Computed values

Q: What does CCSD(T)//ωB97X-D3(BJ) give for the gas-phase dissociative electron attachment e⁻ + Co(EtCp) → Co + EtCp⁻ (remark: not checked against measurements)?
A: The thermodynamic threshold energy at 0 K is 1.64 eV.

Task: estimate the CCSD(T)//ωB97X-D3(BJ) result for gaseous CrOF2 (name: difluorooxochromium) (remark: not checked against measurements).
Answer: vertical electron affinity (VEA) 1.64 eV, adiabatic electron affinity 2.21 eV and VDE of the anion 2.80 eV

Task: estimate the rev-vdW-DF2 result for Sn_S defect in a free-standing 2H-MoS2 monolayer (remark: such values missed their lab check).
Answer: (2+/1+) thermodynamic transition level above the valence band edge -0.68 eV, (2+/1+) thermodynamic transition level below the conduction band edge 2.41 eV, Fermi-level position of the +2/+1 charge-state transition, with the vacuum level as zero -6.84 eV, (1+/0) thermodynamic transition level above the valence band edge 0.22 eV, (1+/0) thermodynamic transition level below the conduction band edge 1.50 eV and Fermi-level position of the +1/0 charge-state transition, with the vacuum level as zero -5.94 eV

Q: What does ωB97M-V//ωB97X-D3(BJ) give for the gas-phase ion-pair dissociation e⁻ + RhI3 → RhI2⁺ (rearranged) + I⁻ + e⁻ (remark: not checked against measurements; unsure, as CCSD(T) disagrees; a ground state's spin is unsure)?
A: The thermodynamic threshold energy at 0 K is 7.07 eV.

Q: What does DFT-PBEsol give for GaN (wurtzite), Zn content 16.7% and Sn content 16.7% of cation sites (no applied stress, one SQS realization with cell contents Ga32Zn8Sn8N48, uniformly poled (one domain)) (remark: not checked against measurements; the gap is narrow, which makes responses unsure)?
A: The elastic modulus C11 is 298 GPa, the elastic modulus C12 is 121 GPa, the elastic modulus C13 is 92 GPa, the elastic modulus C33 is 325 GPa and the elastic modulus C44 is 76 GPa.

Q: What does r2SCAN+rVV10 give for HfCl4 adsorbed on a full inhibitor layer of acetylacetone (enol) (bound by Hacac → C5H7O2* + ½ H2; 2.7 per nm²) on clean cobalt (0001) surface (surface cell area 1.47 nm²)?
A: The closest Hf···H contact, Hf of the molecule to H of an inhibitor is 2.92 angstrom, the height of the precursor Hf atom above the topmost heavy atom of the undisturbed layer is 3.0 angstrom and the Q_Bader(adsorbate) is -0.01 e.

Q: What does HSE06+rVV10 on r2SCAN+rVV10 geometries give for single Ni atom on freestanding GaS monolayer with one S vacancy in the top S layer (remark: the same calculation in r2SCAN+rVV10 missed its lab check)?
A: The Eb at the lowest-energy site, relative to the free atom (positive = bound) is 4.47 eV and the transition-state energy for penetration relative to the free atom is -1.61 eV.

Task: estimate the DFT (LDA) result for polar orthorhombic (Pca21) Hf0.5Zr0.5O2 ((101) film at +3% biaxial strain, one quasi-random Hf16Zr16O64 cell, single domain, axis 1 the long one and 3 along the polarization as counted from fluorite) (remark: not checked against measurements).
Answer: piezoelectric tensor component e31 -2.57 C/m2, piezoelectric tensor component e32 -1.81 C/m2, piezoelectric tensor component e15 -0.27 C/m2 and piezoelectric tensor component e24 0.89 C/m2

Task: estimate the DFT-r2SCAN result for an O atom (bonded to 2 In, 1 Ga and 1 Zn; 3.10 Å from the defect) at an O vacancy holding one H (charge +1; as H on metal; the missing O was bonded to 2 Ga and 1 Zn; nearest metals Zn at 2.0 Å, Ga at 2.5 Å, Ga at 3.3 Å, In at 3.6 Å and In at 3.7 Å) in low-density a-InGaZnO4 (ρ = 4.75 g/cm³) (remark: not checked against measurements; a learned potential made the glass; includes a lasting rearrangement of the glass; without the cell's charged background, about 0.2 eV higher per unit of positive charge; with the core hole its sign may differ).
Answer: O 1s binding energy shift in the initial-state approximation, relative to the O mean in the pristine film 0.52 eV and O 1s binding energy shift in the initial-state approximation, relative to the same atom without the defect 0.12 eV

Task: estimate the LAK on r2SCAN geometries result for a Ga atom (bonded to 4 O; 2.52 Å from the defect) at interstitial H (charge -1; as a hydroxyl; nearest metals Ga at 2.5 Å, In at 2.6 Å, Ga at 2.7 Å, Ga at 3.0 Å and Ga at 3.1 Å) in amorphous In-Ga oxide (In:Ga = 1:5) (remark: such values missed their lab check; a learned potential made the glass; metals trap two of the electrons, and in HSE06 such forms are almost never as stable as charge +1).
Answer: gallium-71 quadrupolar coupling C_Q -23.3 MHz

Task: estimate the HSE06 ΔSCF on r2SCAN+rVV10 geometries result for an O atom (in C2H7HfO3Zn; bonded to H and Hf; accepting an H bond from O) of the adsorbed product of the step Hf-O-H* + ZnEt2 → Hf-O-ZnEt* + C2H6 (earlier: HfCl4 binds at O-H and loses Cl as HCl, then H2O replaces the grafted group's Cl with OH, releasing HCl (three times)) on α-cristobalite SiO2(101) with 4.9 single silanols per nm² (coverage 0.61 per nm²) (remark: not checked against measurements; the product may have lower forms).
Answer: XPS chemical shift of O 1s vs. O bonded to 2 H in H2O(g) -2.19 eV

Q: What does scalar-relativistic ωB97M-V give for an isolated neutral Li–Ar atom pair (lowest-energy electronic solution found, head-on encounter, energy as ECM) (remark: not checked against measurements)?
A: The turning-point distance for a collision energy of 1000 eV is 0.2377 angstrom and the turning-point distance for a collision energy of 3000 eV is 0.1243 angstrom.

Q: What does harmonic transition-state theory on r2SCAN+rVV10//rev-vdW-DF2 give for the reaction Ir(C2H4)Cl2* → IrCl2* + C2H4* on Ir(111) (remark: the same calculation in rev-vdW-DF2 missed its lab check on barriers; a bond is so stretched that an adsorbate may be little more than its pieces)?
A: The common logarithm of the rate constant of the back reaction in s⁻¹ per site, at 300 °C and unit coverages is 6.4.

Task: estimate the PBE0-D3(BJ)//ωB97X-D3(BJ) result for the gas-phase dissociative ionization e⁻ + AsH2(iPr) → AsH2 + iPr⁺ + 2 e⁻ (remark: not checked against measurements).
Answer: thermodynamic threshold energy at 0 K 9.74 eV

Q: What does DFT-r2SCAN give for t-phase ZrO2 (P42/nmc) with 6.25% Gd (cation-site basis) and 1.56% compensating O vacancies (O-site basis) (film constrained in plane to the (001) net of the polar phase, biaxially strained by +2%, own lowest-energy orientation, alloy modeled by one Zr30Gd2O63 SQS) (remark: not checked against measurements; the tetragonal cell is distorted, and is tetragonal only on average)?
A: The min(apc, bpc, cpc) is 5.123 angstrom, the intermediate pseudo-cubic cell parameter is 5.201 angstrom and the length of the longest pseudocubic cell edge is 5.398 angstrom.

Q: What does RPBE//rev-vdW-DF2 give for the reaction MoO(OH)Br2* → MoO2Br2* + H* on Mo(110)?
A: The forward activation barrier from the adsorbed reactant is 0.49 eV.

Q: What does PBE0-D3(BJ)/SMD//B3LYP-D4 give for the aqueous oxidation of the Si-Si bond of Si(OSiH3)2(SiH3)-SiH3 (a cluster model of silicon under its native oxide) by peracetic acid (extra explicit H2O: 3, etchant: 1 mol/L, reaction type: multistep oxidation) (remark: this method missed its lab check)?
A: The ΔG‡ at 25 °C (maximum rise in G from the reactants or any prior minimum) is 81.4 kJ/mol and the log10 of the Eyring rate constant per bond (s⁻¹) at 25 °C and 1 M etchant is -1.5.

Task: estimate the a collision-limit estimate on ωB97M-V//PBE0-D3(BJ) result for the gas-phase reaction MgCl(OSiMe3) → MgCl + OSiMe3 (remark: not checked against measurements).
Answer: upper-limit estimate of log10(k∞ / s⁻¹) at T = 200 °C -34.4, upper-limit estimate of log10(k∞ / s⁻¹) at T = 300 °C -25.1 and upper-limit estimate of log10(k∞ / s⁻¹) at T = 400 °C -18.6

Q: What does optB88-vdW//rev-vdW-DF2 give for CH3CH2O* → CH3CHO* + H* on Cu(111) (remark: not checked against measurements)?
A: The energy of reaction with all species adsorbed separately is 0.74 eV.

Task: estimate the r2SCAN+rVV10 result for Hf0.5Zr0.5O2:Mg (Pca2₁, 6.25% cation-site substitution, 3.12% of O sites vacant for charge balance) (Hf15Zr15Mg2O62 SQS (one configuration), (001) film, in-plane strain 0% biaxial, single domain, long axis labelled 1, polarization axis labelled 3 with its sense taken from the fluorite parent) (remark: not checked against measurements).
Answer: elastic modulus C44 74 GPa, elastic modulus C55 77 GPa and elastic modulus C66 103 GPa

Task: estimate the r2SCAN+rVV10 result for the reaction Ta-O + NH3 → Ta-NH2 + H-O of one molecule with one Ta-O bond in a-Ta2O5 (attack on the Ta of an TaO6 unit at one 2.04 Å bond chosen for a low saddle point, leaving O shared by 2 Ta with a bridging angle of 110°) (remark: barely checked against measurements; a learned potential made the glass; other bonds change too; probably about 0.2 eV too low, to judge by coupled cluster on molecules; the search is unsure in glasses with a metal; includes the molecule's move from another atom, where it may react more easily; the attacked bond doesn't fully break).
Answer: ETS − E(lowest state of the molecule beside the bond) 0.67 eV

Task: estimate the HSE06 on r2SCAN geometries result for a Ga atom (bonded to 4 O at 1.79 to 1.93 Å) in amorphous InGaZnO_x (In/Ga/Zn molar ratio 1/3/6) (quenched structure 1, no defects) (remark: such values missed their lab check; a learned potential made the glass).
Answer: gallium-71 quadrupolar coupling C_Q 22.4 MHz

Q: What does a collision-limit estimate on PBE0-D3(BJ) give for the gas-phase reaction MoOBr4 → MoBr4 + O (remark: not checked against measurements)?
A: The upper-limit estimate of log10(k∞ / s⁻¹) at T = 200 °C is -29.8, the upper-limit estimate of log10(k∞ / s⁻¹) at T = 300 °C is -21.7 and the upper-limit estimate of log10(k∞ / s⁻¹) at T = 400 °C is -16.0.

Q: What does DFT-r2SCAN give for F at a vacancy trap on the Os sublattice of cubic AlOs in #221 (remark: not checked against measurements)?
A: The log₁₀ cv for 50% F trapping at 100 °C (cv in vacancies per host atom) is -44.6, the log₁₀ cv for 50% F trapping at 400 °C (cv in vacancies per host atom) is -25.2 and the log₁₀ cv for 50% F trapping at 800 °C (cv in vacancies per host atom) is -16.2.

Q: What does RPBE//r2SCAN+rVV10 give for the reaction N-H* + SiMe3(NMe2) → N-SiMe3* + HNMe2 (first ligand exchange) on β-Si3N4(10-10) with 4.5 surface NH2 and 4.5 surface NH species per square nanometre (1.32 nm² supercell) (remark: r2SCAN+rVV10 missed its lab check on barriers)?
A: The activation energy from the adsorbed state is 2.08 eV, the apparent activation energy (TS relative to the separated reactants) is 2.44 eV, the activation energy of the reverse reaction starting from the adsorbed products is 1.72 eV and the effective energy barrier including the desorption step (largest climb from any state to any later state) is 2.44 eV.

Q: What does r2SCAN on r2SCAN+rVV10 geometries give for an O atom (bonded to P) of gaseous butylphosphonic acid (BuPO3H2) (isolated molecule)?
A: The Bader charge on O in the ground state is -1.48 e and the Bader atomic charge q(O) in the core-hole final state, hole charge counted is -0.80 e.

Task: estimate the HSE06 on r2SCAN+rVV10 geometries result for a free-standing (001) slab of polar orthorhombic (Pca21) HfO2 with 6 cation layers (1×2 slab, polar c axis, OH⁻ and H⁺ adsorbed on the positive and negative faces respectively, 2 of each per 52 Å² cell) (remark: not checked against measurements).
Answer: specific surface energy (mean of both faces, relative to the crystal and free H2O at 0 K) 1.18 J/m2, formation energy relative to monoclinic P21/c bulk and gas-phase H2O at 0 K 394.8 meV per cation and energy of the uncleaved crystal above the bulk monoclinic phase (space group P21/c) 72.4 meV per cation

Q: What does DFT-PBEsol give for a 3-atom Rh cluster on bare TaC(100) (lowest form found, unreacted with the surface) (remark: the same calculation in r2SCAN+rVV10 missed its lab check)?
A: The binding energy per atom relative to isolated adatoms (positive = bound) is 0.44 eV, the E_(N−1) + E1 − EN (adsorbed clusters and isolated adatom) is 0.68 eV, the excess energy per atom relative to the bulk metal is 0.63 eV and the per-atom atomisation energy of the adsorbed cluster into gas-phase atoms, leaving the clean slab is 6.04 eV.

Q: What does transition-state theory on r2SCAN+rVV10 (no better than guessing on published processes) give for the initial uptake of RuO4 after the inhibitor ethanol (100 Pa; a layer with a one-molecule gap in each cell wherever it stays) on bare TiN(100) versus amorphous Si3N4 with 4.3 NH2 and 4.3 NH per nm² (precursor at 10 Pa) (remark: this method missed its lab check on sticking probabilities; first steps on ideal surfaces, not a film's selectivity; one patch of a glass that a learned potential made; the limits are for a further step that takes 1 s or no time; the slab has a lower form; this approach missed its lab check on selectivity; uptake on Si3N4 is rough; uptake on TiN(100) is rough)?
A: The log₁₀ of uptake rate on TiN(100) over Si3N4 (lower limit, 150 °C) is 7.5, the log₁₀ of uptake rate on TiN(100) over Si3N4 (lower limit, 250 °C) is 6.9, the log₁₀ of uptake rate on TiN(100) over Si3N4 (lower limit, 350 °C) is 6.4, the upper bound on log10(r_TiN(100)/r_Si3N4) at 150 °C is 10.4, the upper bound on log10(r_TiN(100)/r_Si3N4) at 250 °C is 9.2 and the upper bound on log10(r_TiN(100)/r_Si3N4) at 350 °C is 8.4.

Q: What does DFT-HSE06 give for a Cu_i center in diamond cubic Si (N↑ − N↓ equivalent to 0 μB at q = +1 and 1 μB at q = 0) (remark: depends on the cell's size; such values missed their lab check)?
A: The emission linewidth at 0 K for electron capture by the +1 charge state is 0.04 eV and the PL band width W(0 K) for hole capture by the 0 state is 0.04 eV.

Task: estimate the r2SCAN+rVV10 on rescaled rev-vdW-DF2 geometries result for In substituting for one Ru atom 0.8 Å beneath the stepped Ru(10-15) surface (remark: the same calculation in rev-vdW-DF2 missed its lab check on pure metals).
Answer: E_subst for In replacing Ru, with μ(In) = E(InH3, gas) − (3/2)E(H2, gas) and μ(Ru) = E(solid Ru) per atom -3.34 eV and segregation energy ΔE_seg referenced to a like site 3.9 Å beneath the surface (negative values favour this site) -2.08 eV

Q: What does DFT-r2SCAN give for AlN (wurtzite), Ca content 8.33% and Si content 8.33% of cation sites ((0001)-oriented film at -1% biaxial strain, single Al40Ca4Si4N48 special quasirandom structure) (remark: not checked against measurements)?
A: The unit-cell parameter a is 3.113 angstrom and the unit-cell edge c is 5.074 angstrom.